First-principles data

| compound | symmetry | method | remark | net moment [μB per atom] |
|---|---|---|---|---|
| NaAsTeO<sub>6</sub> | P312 | r2SCAN+rVV10 | - | 0.00 |
| lithium yttrium fluoride | I4<sub>1</sub>/a | HSE06 | - | 0.00 |
| CsFeO<sub>2</sub> | R-3c | r2SCAN+U | - | 0.00 |
| Li3BN2 | C2/m | r2SCANh | - | 0.00 |
| Ta3SI7 | P3m1 | r2SCAN+rVV10 | - | 0.00 |
| NiHfF<sub>6</sub> | Fm-3m | r2SCAN+U | - | 0.00 |
| orthorhombic barium carbonate | Pnma | r2SCAN | - | 0.00 |
| CsK2Ho(PO4)2 | P-3m1 | r2SCAN | 4f moments left out | 0.00 |
| Mg<sub>5</sub>ZnAs<sub>4</sub> | Pm | r2SCAN+rVV10 | - | 0.00 |
| CsLaZnTe<sub>3</sub> | Cmcm | r2SCAN | - | 0.00 |
| SrPdIn | Pnma | r2SCAN | - | 0.00 |
| Mg2TaN3 | C2/m | HSE06 | - | 0.00 |
| Ni<sub>2</sub>FeAl | I4/mmm | r2SCAN | - | 0.99 |
| Al(CN2)(NH2) | Ima2 | PBE | - | 0.00 |
| ZrCuSn | F-43m | PBE | - | 0.00 |
| Fe<sub>2</sub>Si<sub>2</sub>O<sub>7</sub> | C2/m | r2SCAN | - | 0.00 |